Calculated properties

| Formula | Space group | Functional | Remark | Net magnetic moment [μB per atom] |
|---|---|---|---|---|
| B2As4O9 | No. 146 | r²SCAN+rVV10 | - | 0.00 |
| layered antiperovskite Li7O2Br3 | I4/mmm | r2SCAN | - | 0.00 |
| Cs2NiBr6 | No. 225 | PBE | - | 0.00 |
| KTi2Cl6 | P-31m | rev-vdW-DF2 | the magnetic order is undecided | 0.33 |
| simmonsite (Na2LiAlF6) | - | PBE | - | 0.00 |
| Ba2Sb | No. 139 | r2SCAN | - | 0.07 |
| Li4Y3Mg2Si5 | No. 71 | PBE | - | 0.00 |
| KBa2NbO5 | No. 5 | r2SCAN | - | 0.00 |
| Zr4InGe7 | I-4m2 | r2SCAN | - | 0.00 |
| CsTi2Te3 | No. 63 | r2SCAN | - | 0.17 |
| CaMnSn | No. 129 | r2SCAN | - | 0.00 |
| Li2SiSe3 | No. 36 | r2SCAN | - | 0.00 |
| Ta9Re2Ni2C7 | No. 139 | r2SCAN | - | 0.00 |
| Hf6Hg2Se | No. 189 | r2SCAN | - | 0.00 |
| Mg2Sb2O5 | No. 15 | PBE | - | 0.00 |
| Na5NiO3Se | No. 26 | r2SCAN | - | 0.00 |
| RhOF3 | No. 136 | r²SCAN+rVV10 | - | 0.00 |
| Th2Ta2Fe15 | No. 166 | r2SCAN | - | 1.82 |
| Cd2GeSiP4 | I-4 | r2SCAN | - | 0.00 |
| β-dirubidium oxalate | - | r²SCAN+rVV10 | - | 0.00 |
| Li4IrOsO7 | No. 1 | r2SCAN | - | 0.08 |
| CsHg3Cl5 | No. 63 | r²SCAN+rVV10 | - | 0.00 |
| LiEu2NiN2 | No. 47 | r2SCAN | - | 2.17 |
| Na3As-type trisodium antimonide | - | PBE | - | 0.00 |